Task: estimate the r2SCAN result for Co<sub>4</sub>NiCu in P-6, #174.
Answer: ΔE<sub>f</sub> 0.07 eV/atom

Task: estimate the PBE result for Gd<sub>2</sub>Be<sub>2</sub>O<sub>4</sub>Te in C222, #21.
Answer: ΔE<sub>f</sub> -2.60 eV/atom

Q: What does r²SCAN+rVV10 give for PtTh2F2 in P-3m1?
A: The ΔE<sub>f</sub> is -2.61 eV/atom.

Task: estimate the r²SCAN+rVV10 result for beta-SrBr2 in Fm-3m.
Answer: ΔE<sub>f</sub> -2.41 eV/atom
Experiment gives SrBr2 (P4/n) a formation enthalpy of -716 kJ/mol (298 K).